{"compound": "amorphous indium gallium zinc oxide with an atomic ratio of In:Ga:Zn = 3:2:1", "system": "O atom (bonded to 1 Ga and 2 Zn; to 1 In, 1 Ga and 2 Zn without the defect; 2.84 Å from the defect) at an O vacancy holding one H (charge -1; as H on metal; the missing O was bonded to 1 In, 1 Ga and 2 Zn; nearest metals Ga at 1.8 Å, Zn at 2.1 Å, In at 2.4 Å, Zn at 2.7 Å and Ga at 3.2 Å)", "method": "r2SCAN", "remark": "such values missed their lab check; a learned potential made the glass; it may ionize in a larger cell; metals trap two of the electrons, and in HSE06 such forms are almost never as stable as charge +1", "¹⁷O quadrupolar coupling constant C_Q [MHz]": 2.52, "EFG tensor asymmetry": 0.82}
{"compound": "amorphous Ga-Zn oxide (Ga:Zn = 1:2)", "system": "O atom (bonded to 2 Ga and 1 Zn; 2.43 Å from the defect) at an O vacancy holding two H (charge +2; as one H on metal and a hydroxyl; the missing O was bonded to 1 Ga and 3 Zn; nearest metals Ga at 1.7 Å, Zn at 2.1 Å, Zn at 2.3 Å, Zn at 2.9 Å and Ga at 3.4 Å)", "method": "r2SCAN", "remark": "such values missed their lab check; a learned potential made the glass", "¹⁷O quadrupolar coupling constant C_Q [MHz]": 5.57, "EFG tensor asymmetry": 0.30}
{"compound": "amorphous In-Ga-Zn oxide (In:Ga:Zn = 3:1:1)", "system": "O atom (bonded to 3 In and 1 Ga at 1.86 to 2.32 Å), defect-free, quenched sample 8", "method": "r2SCAN", "remark": "such values missed their lab check; a learned potential made the glass", "¹⁷O quadrupolar coupling constant C_Q [MHz]": -2.97, "EFG tensor asymmetry": 0.35}
{"compound": "amorphous In-Zn oxide (In:Zn = 1:3)", "system": "O atom (bonded to 1 In and 3 Zn; 3.54 Å from the defect) at an O vacancy holding one H (charge -1; as H on metal; the missing O was bonded to 1 In and 3 Zn; nearest metals In at 1.5 Å, Zn at 1.8 Å, Zn at 1.9 Å, Zn at 2.2 Å and In at 3.3 Å)", "method": "HSE06 on r2SCAN geometries", "remark": "such values missed their lab check; a learned potential made the glass; it may ionize in a larger cell; metals trap two of the electrons, and in HSE06 such forms are almost never as stable as charge +1", "¹⁷O quadrupolar coupling constant C_Q [MHz]": -1.63}
{"compound": "non-crystalline In-Ga oxide of metal composition In:Ga = 2:1", "system": "O atom (bonded to 4 In; 2.78 Å from the defect) at interstitial H (charge -1; as H on metal; nearest metals Ga at 1.7 Å, In at 1.9 Å, In at 2.9 Å, In at 3.2 Å and Ga at 3.6 Å)", "method": "HSE06 on r2SCAN geometries", "remark": "such values missed their lab check; a learned potential made the glass; usually not the lowest form at this charge", "¹⁷O quadrupolar coupling constant C_Q [MHz]": 2.32}
{"compound": "Ga₂O₃ in the amorphous phase", "system": "O atom (bonded to 3 Ga; 2.84 Å from the defect) at an O vacancy (charge 0; the missing O was bonded to 3 Ga; nearest metals Ga at 1.4 Å, Ga at 1.5 Å, Ga at 2.3 Å, Ga at 3.3 Å and Ga at 3.3 Å)", "method": "LAK on r2SCAN geometries", "remark": "such values missed their lab check; a learned potential made the glass", "¹⁷O quadrupolar coupling constant C_Q [MHz]": 5.05}
{"compound": "low-density a-InGaZnO₄ (ρ = 4.75 g/cm³)", "system": "O atom (bonded to 2 In and 1 Ga; 3.37 Å from the defect) at an O vacancy with one H 3.0 Å away (charge -1; as H on metal; the missing O was bonded to 2 In and 1 Zn; the metals nearest to the vacant site are In at 1.4 Å, In at 2.4 Å, Zn at 2.6 Å, Ga at 3.1 Å and In at 3.7 Å)", "method": "LAK on r2SCAN geometries", "remark": "such values missed their lab check; a learned potential made the glass; metals trap two of the electrons, and in HSE06 such forms are almost never as stable as charge +1", "¹⁷O quadrupolar coupling constant C_Q [MHz]": 4.47}
{"compound": "non-crystalline Ga-Zn oxide of metal composition Ga:Zn = 2:1", "system": "O atom (bonded to 3 Ga; 3.90 Å from the defect) at an O vacancy (charge +2; the missing O was bonded to 3 Ga; nearest metals Ga at 2.7 Å, Ga at 2.7 Å, Ga at 3.3 Å, Zn at 3.3 Å and Ga at 3.3 Å)", "method": "r2SCAN", "remark": "such values missed their lab check; a learned potential made the glass", "¹⁷O quadrupolar coupling constant C_Q [MHz]": 5.79, "EFG tensor asymmetry": 0.36}
{"compound": "amorphous In-Ga-Zn oxide (In:Ga:Zn = 2:1:2)", "system": "O atom (of a hydroxyl; neighbours Zn at 1.98 Å (which has 4 O), In at 2.31 Å (5 O), In at 2.49 Å (5 O); H at 0.978 Å; 0.98 Å from the defect) at interstitial H (charge -1; as a hydroxyl; nearest metals Zn at 2.4 Å, In at 2.5 Å, Zn at 2.7 Å, In at 2.9 Å and In at 3.0 Å)", "method": "r2SCAN", "remark": "such values missed their lab check; a learned potential made the glass; it may ionize in a larger cell; metals trap two of the electrons, and in HSE06 such forms are almost never as stable as charge +1", "¹⁷O quadrupolar coupling constant C_Q [MHz]": -5.24, "EFG tensor asymmetry": 0.20}
{"compound": "amorphous indium gallium zinc oxide with an atomic ratio of In:Ga:Zn = 1:1:4", "system": "O atom (bonded to 2 In and 2 Zn; 3.54 Å from the defect) at an O vacancy (charge 0; the missing O was bonded to 1 In and 3 Zn; nearest metals Zn at 1.5 Å, Zn at 1.6 Å, Zn at 1.6 Å, In at 2.4 Å and Zn at 3.6 Å)", "method": "LAK on r2SCAN geometries", "remark": "such values missed their lab check; a learned potential made the glass; the sign means little, as η is near 1", "¹⁷O quadrupolar coupling constant C_Q [MHz]": -2.64}
{"compound": "non-crystalline Ga-Zn oxide of metal composition Ga:Zn = 5:1", "system": "O atom (bonded to 2 Ga and 1 Zn; 2.89 Å from the defect) at interstitial H (charge -1; as H on metal; nearest metals Ga at 1.7 Å, Zn at 1.7 Å, Ga at 3.0 Å, Ga at 3.1 Å and Ga at 3.2 Å)", "method": "HSE06 on r2SCAN geometries", "remark": "such values missed their lab check; a learned potential made the glass; usually not the lowest form at this charge; includes a lasting rearrangement of the glass", "¹⁷O quadrupolar coupling constant C_Q [MHz]": 5.18}
{"compound": "amorphous In-Ga-Zn oxide (In:Ga:Zn = 1:4:1)", "system": "O atom (bonded to 1 In and 2 Ga; 2.99 Å from the defect) at an O vacancy (charge 0; the missing O was bonded to 1 Ga and 2 Zn; nearest metals Zn at 1.5 Å, Ga at 1.7 Å, Zn at 1.9 Å, Ga at 3.2 Å and In at 3.6 Å)", "method": "HSE06 on r2SCAN geometries", "remark": "such values missed their lab check; a learned potential made the glass; includes a lasting rearrangement of the glass; the sign means little, as η is near 1", "¹⁷O quadrupolar coupling constant C_Q [MHz]": -5.11}
{"compound": "non-crystalline In-Ga oxide of metal composition In:Ga = 1:5", "system": "O atom (of a hydroxyl; neighbours Ga at 1.84 Å (which has 4 O), In at 2.10 Å (6 O); H at 0.987 Å; 0.99 Å from the defect) at interstitial H (charge -1; as a hydroxyl; nearest metals Ga at 2.2 Å, In at 2.6 Å, Ga at 2.8 Å, Ga at 2.8 Å and Ga at 3.1 Å)", "method": "r2SCAN", "remark": "such values missed their lab check; a learned potential made the glass; metals trap two of the electrons, and in HSE06 such forms are almost never as stable as charge +1; includes a lasting rearrangement of the glass", "¹⁷O quadrupolar coupling constant C_Q [MHz]": 5.68, "EFG tensor asymmetry": 0.71}
{"compound": "non-crystalline Ga-Zn oxide of metal composition Ga:Zn = 1:1", "system": "O atom (bonded to 1 Ga and 2 Zn; 3.06 Å from the defect) at interstitial H (charge -1; as H on metal; nearest metals Zn at 1.6 Å, Zn at 1.8 Å, Ga at 2.9 Å, Zn at 3.2 Å and Zn at 3.3 Å)", "method": "HSE06 on r2SCAN geometries", "remark": "such values missed their lab check; a learned potential made the glass; usually not the lowest form at this charge", "¹⁷O quadrupolar coupling constant C_Q [MHz]": 3.69}
{"compound": "amorphous In-Ga oxide (In:Ga = 1:2)", "system": "O atom (bonded to 1 In and 2 Ga; 3.04 Å from the defect) at an O vacancy (charge +2; the missing O was bonded to 1 In and 2 Ga; nearest metals Ga at 2.1 Å, Ga at 2.4 Å, Ga at 2.8 Å, In at 3.2 Å and Ga at 3.4 Å)", "method": "r2SCAN", "remark": "such values missed their lab check; a learned potential made the glass; includes a lasting rearrangement of the glass", "¹⁷O quadrupolar coupling constant C_Q [MHz]": 6.05, "EFG tensor asymmetry": 0.33}
{"compound": "amorphous indium gallium zinc oxide with an atomic ratio of In:Ga:Zn = 1:2:1", "system": "O atom (bonded to 1 In, 2 Ga and 1 Zn; to 1 In, 1 Ga and 1 Zn without the defect; 3.33 Å from the defect) at interstitial H (charge -1; as a hydroxyl; nearest metals Ga at 2.3 Å, Ga at 2.3 Å, Zn at 2.8 Å, Zn at 3.0 Å and In at 3.0 Å)", "method": "LAK on r2SCAN geometries", "remark": "such values missed their lab check; a learned potential made the glass; metals trap two of the electrons, and in HSE06 such forms are almost never as stable as charge +1; includes a lasting rearrangement of the glass", "¹⁷O quadrupolar coupling constant C_Q [MHz]": 1.31}
{"compound": "non-crystalline In-Zn oxide of metal composition In:Zn = 2:1", "system": "O atom (bonded to 2 In and 1 Zn at 1.98 to 2.27 Å), sample 3, generated by quenching, no defect introduced", "method": "HSE06 on r2SCAN geometries", "remark": "such values missed their lab check; a learned potential made the glass", "¹⁷O quadrupolar coupling constant C_Q [MHz]": 2.12}
{"compound": "amorphous indium gallium zinc oxide with an atomic ratio of In:Ga:Zn = 2:3:1", "system": "O atom (bonded to 2 Ga and 1 Zn; 3.08 Å from the defect) at interstitial H (charge -1; as H on metal; nearest metals In at 1.7 Å, Zn at 2.7 Å, Zn at 2.9 Å, Ga at 3.3 Å and Ga at 3.8 Å)", "method": "r2SCAN", "remark": "such values missed their lab check; a learned potential made the glass; usually not the lowest form at this charge; includes a lasting rearrangement of the glass", "¹⁷O quadrupolar coupling constant C_Q [MHz]": 5.44, "EFG tensor asymmetry": 0.16}
{"compound": "amorphous indium gallium zinc oxide with an atomic ratio of In:Ga:Zn = 2:1:3", "system": "O atom (bonded to 1 In, 1 Ga and 1 Zn; 3.85 Å from the defect) at interstitial H (charge +1; as a hydroxyl; nearest metals Ga at 2.2 Å, Zn at 2.4 Å, Zn at 2.6 Å, Ga at 2.9 Å and In at 2.9 Å)", "method": "HSE06 on r2SCAN geometries", "remark": "such values missed their lab check; a learned potential made the glass", "¹⁷O quadrupolar coupling constant C_Q [MHz]": 6.37}
{"compound": "non-crystalline In-Ga oxide of metal composition In:Ga = 1:1", "system": "O atom (bonded to 3 In at 2.04 to 2.11 Å), sample 5, generated by quenching, no defect introduced", "method": "r2SCAN", "remark": "such values missed their lab check; a learned potential made the glass", "¹⁷O quadrupolar coupling constant C_Q [MHz]": 4.01, "EFG tensor asymmetry": 0.12}
{"compound": "amorphous indium gallium zinc oxide with an atomic ratio of In:Ga:Zn = 10:1:1", "system": "O atom (bonded to 3 In and 1 Ga at 1.91 to 2.30 Å), sample 6, generated by quenching, no defect introduced", "method": "HSE06 on r2SCAN geometries", "remark": "such values missed their lab check; a learned potential made the glass", "¹⁷O quadrupolar coupling constant C_Q [MHz]": 3.45}
{"compound": "amorphous In-Ga-Zn oxide (In:Ga:Zn = 2:1:1)", "system": "O atom (bonded to 3 In and 1 Ga; 3.28 Å from the defect) at an O vacancy holding two H (charge +2; as one H on metal and a hydroxyl; the missing O was bonded to 1 In, 2 Ga and 1 Zn; nearest metals Ga at 1.7 Å, Zn at 2.0 Å, In at 2.2 Å, Ga at 2.9 Å and In at 3.8 Å)", "method": "HSE06 on r2SCAN geometries", "remark": "such values missed their lab check; a learned potential made the glass", "¹⁷O quadrupolar coupling constant C_Q [MHz]": -3.68}
{"compound": "amorphous indium gallium zinc oxide with an atomic ratio of In:Ga:Zn = 5:1:6", "system": "O atom (bonded to 2 In and 2 Zn; 2.85 Å from the defect) (the higher in coupling of 2 such) at an O vacancy with one H 2.4 Å away (charge -1; as H on metal; the missing O was bonded to 1 In and 2 Zn; the metals nearest to the vacant site are Zn at 1.5 Å, Zn at 1.6 Å, In at 2.4 Å, Zn at 2.8 Å and Zn at 2.9 Å)", "method": "LAK on r2SCAN geometries", "remark": "such values missed their lab check; a learned potential made the glass; it may ionize in a larger cell; metals trap two of the electrons, and in HSE06 such forms are almost never as stable as charge +1; the sign means little, as η is near 1", "¹⁷O quadrupolar coupling constant C_Q [MHz]": -3.37}
{"compound": "non-crystalline In-Zn oxide of metal composition In:Zn = 5:1", "system": "O atom (bonded to 3 In and 1 Zn; 3.69 Å from the defect) at an O vacancy (charge 0; the missing O was bonded to 3 In; nearest metals In at 1.5 Å, In at 1.9 Å, In at 2.7 Å, In at 2.8 Å and Zn at 2.9 Å)", "method": "r2SCAN", "remark": "such values missed their lab check; a learned potential made the glass; the sign means little, as η is near 1", "¹⁷O quadrupolar coupling constant C_Q [MHz]": -2.14, "EFG tensor asymmetry": 1}